{"formula": "one Bi atom on free-standing graphene with a six-atom hole (one ring)", "xc": "HSE06+rVV10 on r²SCAN+rVV10 geometries", "remark": "the same calculation in r2SCAN+rVV10 missed its lab check; the top is a crossing of two electronic states", "ETS − E_free atom for penetration through the sheet [eV]": -5.51, "energy difference between the penetration transition state and an adatom on the pristine sheet, positive if the transition state is higher [eV]": -5.31}
{"formula": "alpha-quartz SiO2", "sg": "P3221", "case": "As on Si's site next to P on Si's site, charge -1, spin 1/2, about C1 symmetry, nucleus: O with 1 Si at 1.57 Å and 1 As at 1.93 Å, 1.93 Å from the atom with the most spin", "xc": "r²SCAN on HSE06 geometries", "remark": "this charge is never the stable one", "eQV_zz/h at the ¹⁷O nucleus [MHz]": -3.15, "net spin within the atom's Voronoi cell [electrons]": 0.069}
{"formula": "bare Mo(110)", "case": "ordered monolayer of the thiol C12H26S (R-SH → RS* + ½ H2, R = dodecyl), 4.77 molecules per nm², 1 per cell", "xc": "rev-vdW-DF2", "tail gauche bond count [per cell]": 0, "average number of bonds to the surface [per molecule]": 3, "average S(molecule)–Mo(surface) bond distance [Å]": 2.47}
{"formula": "bare platinum(111)", "case": "reaction [C6H6N]H* + HfCl4 → [C6H6N]HfCl3* + HCl at a full inhibitor layer of aniline (bound by aniline → aniline*; 1.8 per nm²), slab cell with a surface area of 1.67 nm²", "xc": "optB88-vdW//r²SCAN+rVV10", "remark": "not checked against measurements", "net reaction energy with reactants and products at infinite separation [eV]": 0.74}
{"formula": "cubic Al3Sc", "sg": "Pm-3m, #221", "case": "La diffusing by the vacancy mechanism, replacing aluminum, paired with a vacancy on the Al sublattice, rich limits from elemental solids or vacancy formation energy falling to zero, secondary compounds ignored", "xc": "optB86b-vdW on r²SCAN geometries", "remark": "the same calculation in r2SCAN missed its lab check; diffusion in real samples may be far faster", "Q with thermal equilibrium vacancies (Al-rich limit) [eV]": 2.18, "Q with thermal equilibrium vacancies (Sc-rich limit) [eV]": 1.54}
{"formula": "β-Si3N4", "case": "Si_N-O_i associate, charge 0, spin 1/2, on the N site with 3 Si at a mean 1.74 Å, about C1 symmetry, nucleus: Si with 1 N at 2.07 Å and 1 Si at 2.27 Å, part of the defect and with the most spin", "xc": "PBEsol on HSE06 geometries", "remark": "this charge is never the stable one", "net spin within the atom's Voronoi cell [electrons]": 0.594}
{"formula": "anatase TiO2:Sr,H (1 Sr replacing Ti, 2 interstitial H, 16-formula-unit cell)", "case": "stress-free C2 structure, lowest-energy arrangement identified, parent anatase axes, a ≤ b", "xc": "r²SCAN+rVV10", "remark": "this method missed its lab check", "soft-mode frequency (E ∥ a) [cm⁻¹]": 254, "soft-mode frequency (E ∥ b) [cm⁻¹]": 254, "soft-mode frequency along the c axis [cm⁻¹]": 325, "fractional soft-mode contribution to ε_ion along a": 0.10, "relative contribution of the soft mode to the lattice dielectric constant along b": 0.10, "c-axis soft-mode contribution normalized to the c-axis ionic dielectric constant": 0.16}
{"formula": "amorphous In-Ga oxide (In:Ga = 1:2)", "case": "H atom (neighbours In at 2.05 Å (which has 6 O), In at 2.19 Å (5 O); nearest O at 1.81 and 2.40 Å) at an O vacancy holding two H (charge +1; as two H on metals; the missing O was bonded to 1 In and 2 Ga; nearest metals Ga at 1.8 Å, In at 2.4 Å, In at 3.1 Å, Ga at 3.3 Å and Ga at 3.4 Å)", "xc": "DFT (r2SCAN)", "remark": "a learned potential made the glass; this form is never the stable one in HSE06", "¹H a_iso [MHz]": 797, "principal hyperfine parameter Aii of ¹H (smallest in magnitude) [MHz]": 792, "¹H A-tensor principal value (middle by absolute value) [MHz]": 797, "A_max(¹H) (hyperfine principal value of largest magnitude) [MHz]": 802}
{"formula": "a-InGaZnO4 (low density, 5.24 g/cc)", "case": "Zn atom (bonded to 4 O; 2.76 Å from the defect) at an O vacancy (charge 0; the missing O was bonded to 3 In and 1 Zn; nearest metals In at 1.5 Å, In at 2.0 Å, Zn at 2.8 Å, In at 2.8 Å and In at 3.3 Å)", "xc": "DFT (r2SCAN)", "remark": "such values missed their lab check; a learned potential made the glass", "⁶⁷Zn quadrupole coupling constant (C_Q) [MHz]": 27.3, "η (EFG)": 0.58}
{"formula": "bulk tetragonal (P42/nmc) ZrO2", "xc": "r²SCAN on r²SCAN+rVV10 geometries", "remark": "not checked against measurements", "ΔE vs. bulk monoclinic (P21/c) [meV per cation]": 79.8}
{"formula": "amorphous In-Ga-Zn oxide (In:Ga:Zn = 3:1:1)", "case": "O atom (bonded to 1 In and 2 Ga; 2.85 Å from the defect) at an O vacancy holding one H (charge +1; as H on metal; the missing O was bonded to 2 In, 1 Ga and 1 Zn; nearest metals Ga at 1.9 Å, In at 2.4 Å, In at 2.5 Å, Zn at 2.6 Å and In at 3.4 Å)", "xc": "LAK on r²SCAN geometries", "remark": "such values missed their lab check; a learned potential made the glass", "NQCC C_Q for ¹⁷O [MHz]": 4.84}
{"formula": "gas-phase dissociative ionization e⁻ + ZnH(SiMe3) → Zn(SiMe3) + H⁺ + 2 e⁻", "xc": "ωB97M-V//ωB97X-D3(BJ)", "remark": "not checked against measurements", "Eth (thermochemical, 0 K) [eV]": 16.68}
{"formula": "polar Pca2_1 Hf0.5Zr0.5O2(001) slab between the Ti faces of two TiN(111) electrodes shorted together", "case": "8 cation planes thick, ordered alloy, rock-salt TiN strained to fit the film, abrupt single-domain model, polarization counted from cubic fluorite, with 1 O removed for each outermost cation at its top interface, polarized toward the top interface, planes counted from the interface that the polarization points away from", "xc": "r²SCAN+rVV10", "remark": "not checked against measurements", "average atoms-in-molecules (AIM) charge per cation in cation layer 7 [e]": 2.62, "average atoms-in-molecules (AIM) charge per cation in cation layer 8 [e]": 1.19}
{"formula": "the gas-phase dissociation In(SiCl3)Cl2 → InCl2 + SiCl3", "xc": "PBE0-D3(BJ)//ωB97X-D3(BJ)", "remark": "not checked against measurements", "BDE at 0 K [eV]": 2.42}
{"formula": "ordered Sc0.125Al0.875N", "sg": "Cm", "case": "Na atom occupying a Sc lattice site, atomically ordered alloy", "xc": "hybrid DFT (HSE06)", "remark": "a charge may not be stable", "PL band width W(300 K) for electron capture by the -1 state [eV]": 0.59}
{"formula": "single Mg atom on suspended single-layer GaSe with one V_Se in the top face", "xc": "r²SCAN+rVV10", "remark": "not checked against measurements; leaving the opening costs more", "through-plane migration barrier across the sheet from the deepest site [eV]": 1.98}